{"compound": "amorphous InGaZnO4", "system": "O atom (bonded to 1 In, 1 Ga and 1 Zn; 3.09 Å from the defect) at an O vacancy holding one H (charge +1; as H on metal; the missing O was bonded to 2 In and 2 Zn; nearest metals Zn at 1.9 Å, In at 2.0 Å, In at 2.4 Å, Zn at 2.5 Å and Zn at 3.8 Å)", "method": "HSE06 on r2SCAN geometries", "remark": "such values missed their lab check; a learned potential made the glass", "¹⁷O quadrupole coupling constant (C_Q) [MHz]": 5.46}
{"compound": "beta-Si3N4", "system": "Al-Si pair (AlSi–SiN), charge +2, C1 symmetry", "method": "PBEsol at r2SCAN's lattice", "mean Al–N distance (defect Al to 2 N neighbours) [Å]": 1.814}
{"compound": "uncovered Mo(110) vs. NH2/NH-terminated amorphous Si3N4 (4.3 and 4.3 per nm² respectively)", "system": "initial uptake of bis(acetylacetonato)dioxomolybdenum with no inhibitor, precursor at 10 Pa", "method": "transition-state theory on r2SCAN+rVV10 (no better than guessing on published processes)", "remark": "this method missed its lab check on sticking probabilities; first steps on ideal surfaces, not a film's selectivity; one patch of a glass that a learned potential made; the slab has a lower form; this approach missed its lab check on selectivity; uptake on Mo(110) may be too high; uptake on Si3N4 may be too low", "log10 uptake rate on Mo(110) minus log10 uptake rate on Si3N4 at 150 °C": 1.2, "log10 uptake rate on Mo(110) minus log10 uptake rate on Si3N4 at 250 °C": 2.2, "log10 uptake rate on Mo(110) minus log10 uptake rate on Si3N4 at 350 °C": 3.0}
{"compound": "monoclinic (P21/c) ZrO2 with La on 3.12% of cation sites and Cl on 1.56% of anion sites", "system": "stress-free, one quasi-random Zr31LaO63Cl cell", "method": "HSE06", "remark": "not checked against measurements", "theoretical bandgap (counting any defect levels) [eV]": 5.24}
{"compound": "CH3CHCHCH2(a) → CH2CHCHCH2(a) + H(a) on the Ir(111) facet", "method": "RPBE//rev-vdW-DF2", "activation energy (E_a) relative to the adsorbed reactant state [eV]": 0.77}
{"compound": "the aqueous cleavage of the Si-C bond of Si(OH)3-CH=CH2 (a cluster model of a low-k film, as made or after a plasma) by F⁻", "system": "3 further explicit waters, etchant at 1 mol/L, associative path", "method": "r2SCAN-D4/SMD//B3LYP-D4", "remark": "this method missed its lab check", "free energy of the pre-reaction complex with respect to the isolated reactants at 25 °C [kJ mol⁻¹]": 8.6, "G(TS1) − G(separated reactants) for Si–F formation at 25 °C [kJ mol⁻¹]": 49.8, "free energy of the adduct intermediate relative to the isolated reactants at 25 °C [kJ mol⁻¹]": 37.3, "free energy of the second transition state (Si–C bond breaking, 2 hydrogen transfers) with respect to the isolated reactants at 25 °C [kJ mol⁻¹]": 122.9, "relative free energy of the product complex (PC) at 25 °C, with the sum of the isolated reactants set to zero [kJ mol⁻¹]": -72.7}
{"compound": "a-Si4O5N2", "system": "one H2O molecule, at one cell's lowest site, centred 2.26 Å from the nearest atom of the undisturbed glass, closest contact H to O 2.05 Å", "method": "rev-vdW-DF2 on r2SCAN+rVV10 geometries", "remark": "not checked against measurements; a learned potential made the glass; for the intact gas, which may also react with the glass", "ΔE_sol (free gas → dissolved state, negative if exothermic) [eV]": -0.75}
{"compound": "aqueous-phase scission of the gallium–arsenic bond in GaCl2(H2O)-AsH2 (a molecular model for GaAs) by HF", "system": "3 further explicit waters, etchant at 1 mol/L, a path on which the metal first binds the new group", "method": "PBE0-D3(BJ)/SMD//B3LYP-D4", "remark": "this method missed its lab check; in ωB97M-V/SMD it lies below a neighboring minimum, so is no barrier from that side; includes the metal's uptake of water; the metal may hold too few waters", "TS3 free energy vs. free reactants (Ga-As bond rupture, 25 °C) [kJ mol⁻¹]": 15.8}
{"compound": "alpha-GeSe", "space_group": "Pnma", "system": "interstitial Cr", "method": "r2SCAN+rVV10", "remark": "a lower state may be missing", "number of unpaired spins in charge state +2": 4, "number of unpaired spins in charge state +1": 5, "number of unpaired spins in charge state 0": 4, "Cr site-projected magnetic moment inside the PAW augmentation sphere, defect charge +2 [Bohr magnetons]": 3.26, "Cr site-projected magnetic moment inside the PAW augmentation sphere, defect charge +1 [Bohr magnetons]": 3.49, "Cr site-projected magnetic moment inside the PAW augmentation sphere, defect charge 0 [Bohr magnetons]": 3.16}
{"compound": "non-crystalline In-Zn oxide of metal composition In:Zn = 1:5", "system": "O atom (neighbours Zn at 1.90 Å (which has 3 O), Zn at 2.04 Å (4 O), Zn at 2.07 Å (4 O), In at 2.25 Å (5 O); 2.16 Å from the defect) at an O vacancy (charge +1; the missing O was bonded to 4 Zn; nearest metals Zn at 1.9 Å, Zn at 1.9 Å, Zn at 2.0 Å, Zn at 2.1 Å and Zn at 3.5 Å)", "method": "HSE06 on r2SCAN geometries", "remark": "not checked against measurements; a learned potential made the glass; it may ionize in a larger cell; this form is never the stable one in HSE06", "Fermi contact coupling A_iso of ¹⁷O [MHz]": -48.1, "smallest-magnitude principal component of the oxygen-17 hyperfine interaction [MHz]": -40.8, "intermediate-magnitude principal value of the ¹⁷O hyperfine tensor [MHz]": -41.0, "largest-magnitude principal value of the ¹⁷O hyperfine tensor [MHz]": -62.6}
{"compound": "gas-phase dissociative ionization e⁻ + MoOCl(OMe) → MoOCl + OCH3⁺ (rearranged) + 2 e⁻", "method": "ωB97M-V//ωB97X-D3(BJ)", "remark": "not checked against measurements", "minimum energy thermochemically required for the reaction at 0 K [eV]": 11.23}
{"compound": "the gas-phase dissociation Ta(OEt)3⁻ → Ta(OEt)2⁻ + OEt", "method": "ωB97M-V//ωB97X-D3(BJ)", "remark": "not checked against measurements; a ground state's spin is unsure; a structure keeps a stray imaginary mode; the ion is at best metastable", "energy of dissociation at 0 K [eV]": 4.00}
{"compound": "bare Mo(110) surface", "system": "reaction [O]* + MoO2Cl2 → Cl* + [O]MoO2Cl* at a full inhibitor layer of butanoic acid (bound by nPrCOOH → C4H7O* + O* + ½ H2; 3.9 per nm²), 1.54 nm² cell, gas at 10 Pa", "method": "transition-state theory on optB88-vdW//r2SCAN+rVV10", "remark": "not checked against measurements; the product can fall back, so it assumes a further step that takes 1 s; with estimated vibrations", "log10(r_net / s⁻¹) per site at 250 °C, competing reactions neglected": -0.3, "log10(r_net / s⁻¹) per site at 400 °C, competing reactions neglected": -3.4, "log10(r_net / s⁻¹) per site at 550 °C, competing reactions neglected": -5.4}
{"compound": "Ge-H bond cleavage in GeH(SiH3)2-H (a cluster model of SiGe) by F⁻ in aqueous solution", "system": "3 further explicit waters, etchant at 1 mol/L, direct path with no adduct", "method": "ωB97M-V/SMD//B3LYP-D4", "remark": "this method missed its lab check; ωB97M-V's barriers for Ge and SiGe are far above those from measured etch rates", "Gibbs energy of activation at 25 °C taken as the largest increase from the reactants or any preceding minimum [kJ mol⁻¹]": 182.7, "per-bond log10 TST rate (rate in s⁻¹) for 1 M etchant at T = 25 °C": -19.2, "base-10 logarithm of the second-order rate constant per bond in L/(mol·s) from the Eyring equation at 25 °C and infinite dilution": -19.2}
{"compound": "TiSi2", "space_group": "Cmcm, no. 63", "system": "Si randomly substituted for Ti, 12.1 per 100 lattice sites, or 36% of the Ti sites", "method": "LDA on PBEsol geometries", "remark": "the lattice partly rebuilt itself on relaxing; not fully relaxed", "density of states at the Fermi level [states/(eV atom)]": 0.35}
{"compound": "unsupported 2-cation-layer ZrO2 (111) slab cleaved from the cubic Fm-3m phase", "system": "bare, held to its symmetry", "method": "r2SCAN+rVV10", "remark": "not checked against measurements; keeps its phase only while its symmetry is held; the k-mesh can miss a band edge", "electron affinity E_vac − E_C (bulk E_C, avg. of both faces) [eV]": 3.14}
{"compound": "wurtzite Ga0.75Sc0.25N with 16.7% Al on the cation sublattice", "system": "stress-free, one quasi-random Ga28Sc12Al8N48 cell, lowest unconstrained path found for polarization reversal in 48 formula units", "method": "LDA", "remark": "not checked against measurements", "switching barrier E_b [meV per formula unit]": 88.8}
{"compound": "alpha-Ca", "system": "r2SCAN structure", "method": "LAK", "ballistic-limit conductance per cross-sectional area, current crossing the (001) plane [×10¹⁵ S/m²]": 0.550, "ballistic-limit conductance per cross-sectional area, current crossing the (110) plane [×10¹⁵ S/m²]": 0.525, "ballistic-limit conductance per cross-sectional area, current crossing the (111) plane [×10¹⁵ S/m²]": 0.520}
{"compound": "TiBr4 + Zn(C2H5)2 → Ti(C2H5)Br3 + Zn(C2H5)Br (gas-phase ligand exchange)", "method": "PBE0-D3(BJ)//ωB97X-D3(BJ)", "remark": "not checked against measurements; part of the path wasn't followed, so the barrier may be higher", "relative enthalpy ΔH of the singlet TS at 298 K (separated reactants as zero) [kJ mol⁻¹]": -5.7}
{"compound": "cleavage of the Si–N bond of the silicon nitride cluster model SiF3-NH2 by H3PO4 in aqueous solution", "system": "3 further explicit waters, etchant at 1 mol/L, associative path", "method": "r2SCAN-D4/SMD//B3LYP-D4", "remark": "this method missed its lab check", "free energy of the pre-reaction complex with respect to the isolated reactants at 25 °C [kJ mol⁻¹]": 23.4, "G_rel of the 1st intermediate (adduct, T = 25 °C, referenced to separated reactants) [kJ mol⁻¹]": 9.5, "G(INT2, adduct) − G(separated reactants) at 25 °C [kJ mol⁻¹]": -43.9, "ΔG(isolated reactants → TS3) at 25 °C with the Si-O bond forming in TS3 [kJ mol⁻¹]": -15.7, "free energy of adduct intermediate IM3 with respect to the isolated reactants at 25 °C [kJ mol⁻¹]": -64.5, "Gibbs energy of the fourth transition state relative to the separated reactants (Si-N breaks and 4 H transfers, 25 °C) [kJ/mol]": 1.2}
{"compound": "reaction RhCp(CO)2* → Rh(CO)2* + (Cp)* on Rh(111) precovered with 10.2 O per nm²", "system": "1.57 nm² cell", "method": "harmonic transition-state theory on RPBE//rev-vdW-DF2", "remark": "the barrier may be far too high, as the path may not begin at the reactant's lowest pose; DFT didn't follow the whole path; may be too fast, as any rise to the separated fragments isn't counted", "decadic logarithm of the reactive sticking coefficient at 300 °C in the absence of blocking by the layer": -36.4}
{"compound": "a-InGaZnO (In:Ga:Zn = 1:3:6)", "system": "O atom (bonded to 1 In, 1 Ga and 1 Zn; 2.53 Å from the defect) at interstitial H (charge -1; as H on metal; nearest metals Ga at 1.6 Å, In at 2.4 Å, Zn at 2.9 Å, Ga at 2.9 Å and Ga at 3.0 Å)", "method": "LAK on r2SCAN geometries", "remark": "such values missed their lab check; a learned potential made the glass; usually not the lowest form at this charge; the sign means little, as η is near 1", "¹⁷O quadrupole coupling constant (C_Q) [MHz]": 3.06}
{"compound": "amorphous SiO2 with 4.1 OH per nm²", "system": "reaction O-H* + Hf(OtBu)4 → O-Hf(OtBu)3* + tBuOH (Hf(OtBu)4 = tetrakis(tert-butoxo)hafnium) at a full inhibitor layer of trimethoxy(propyl)silane (bound by Si(nPr)(OMe)3 + H* → SiC5H13O2* + CH4O; 2.8 per nm²), 1.45 nm² cell, gas at 10 Pa", "method": "transition-state theory on rev-vdW-DF2//r2SCAN+rVV10", "remark": "not checked against measurements; from a constrained structure, not a true saddle; one patch of a glass that a learned potential made; the slab has a lower form; with estimated vibrations", "activation energy for reaction out of the adsorbed state from the Arrhenius equation at 250 °C [eV]": 5.05, "log10 of the first-order rate constant for reaction of the adsorbed species, in s⁻¹, at 250 °C": -39.9, "log10 of the reaction probability per impingement at T = 250 °C": -54.3}
{"compound": "Si(100)-(2×1), with one H on each dimer atom", "system": "etch step (*Ge)(*Si)(*SiH)SiF + HF(g) → (*Ge)(*Si)SiF2 + *SiH2 (HF breaking the Si-Si dimer bond; Ge in place of one of the site's Si neighbours), 1.18 nm² cell", "method": "HSE06-D3(BJ)//r2SCAN+rVV10", "remark": "not checked against measurements", "adsorption energy E_ads prior to reaction, with negative values for exothermic adsorption [eV]": -0.32, "ΔE from the separated reactants to the product [eV]": -1.38}
{"compound": "organosilicate glass (SiCOH) with 25% of its bridges as Si-CH2-Si (Si32C16O48H32 model)", "system": "one HF molecule, at one cell's lowest site, centred 2.26 Å from the nearest atom of the undisturbed glass, closest contact H to O 1.65 Å", "method": "r2SCAN+rVV10", "remark": "not checked against measurements; the glass is a bond-switching model", "ΔE_sol (free gas → dissolved state, negative if exothermic) [eV]": -0.58, "zero-point correction to the dissolution energy [eV]": 0.07}
{"compound": "pair of neutral Ba and Ir atoms in vacuum", "system": "lowest electronic state found, relative to the separate atoms", "method": "scalar-relativistic MP2", "remark": "not checked against measurements", "interatomic potential at 0.45 Å [eV]": 6266.2, "interatomic potential at 0.5 Å [eV]": 4525.8, "interatomic potential at 0.7 Å [eV]": 1446.0, "interatomic potential at 1 Å [eV]": 333.7, "interatomic potential at 1.1 Å [eV]": 207.7}
{"compound": "singly charged C6H5O2 anion in the aqueous phase", "system": "singlet, protonated at phenolic O; ligand, in any protonation state: catecholate", "method": "B3LYP-D4/C-PCM with 12 explicit outer waters", "mean number of H-bonds donated by the solute to the outer waters": 0.3, "average number of HBs accepted from the outer solvating waters": 4.7}
{"compound": "a-CaMgSi2O6", "system": "reaction Si-O + H2O → Si-OH + H-O of one molecule with one Si-O bond, at one 1.61 Å bond picked for a low transition state, with the attacked Si bonded to 4 O, and the leaving O to 1 Si and 3 Ca at angles of 94°, 105° and 136° to the bond", "method": "r2SCAN on r2SCAN+rVV10 geometries", "remark": "barely checked against measurements; a learned potential made the glass; other bonds change too; probably about 0.2 eV too low, to judge by coupled cluster on molecules; the search is unsure in glasses with a metal; the highest of 2 saddles; includes the molecule's move from another atom, where it may react more easily; the attacked bond doesn't fully break", "reaction barrier measured from the molecule's most stable state beside the bond [eV]": 0.99}
{"compound": "Y on Mo's site in free-standing monolayer 2H-MoS2", "method": "HSE06", "remark": "a lower bound, as the guest's own compounds aren't counted; not checked against measurements", "formation energy of the neutral defect (Mo-rich, Y from hcp Y) [eV]": 1.39, "formation energy of the neutral defect (S-rich, Y from hcp Y) [eV]": -1.53}
{"compound": "MnP-type NiSi (110) twin boundary with P in place of Ni", "system": "2.94 solute atoms per nm²", "method": "r2SCAN + Landauer transport", "remark": "this method missed its lab check on pure metals' clean boundaries; may not be converged", "added area-specific resistance vs. the undoped boundary [fΩ m²]": 1.18, "area-normalized resistance [fΩ m²]": 2.35, "average probability of electron reflection [%]": 58.8, "Landauer G/A [×10¹⁵ S/m²]": 0.2496}
{"compound": "O/IrAl(110), CsCl-type substrate, O coverage of 15.8 atoms/nm² after random deposition and anneal", "system": "mean of 2 samples, 101 Å² surface cell", "method": "LAK + Boltzmann transport", "remark": "the same calculation in r2SCAN missed its lab check on pure metals; a wider cell would probably scatter more", "1 − p, with p the Fuchs specularity parameter (0 for specular reflection)": 0.477, "⟨Δρ·d⟩ per surface, average over current directions, thick film [μΩ cm nm]": 23.30, "surface-scattering contribution to the resistivity–thickness product per surface, thick-film limit, current along [001] [μΩ cm nm]": 13.20, "surface-scattering contribution to the resistivity–thickness product per surface, thick-film limit, current along [1-10] [μΩ cm nm]": 33.71}
{"compound": "monoclinic HfO2, space group P21/c", "system": "stress-free", "method": "r2SCAN+rVV10", "smallest pseudocubic lattice constant [Å]": 5.090, "middle pseudocubic lattice parameter [Å]": 5.184, "longest pseudocubic lattice parameter [Å]": 5.261}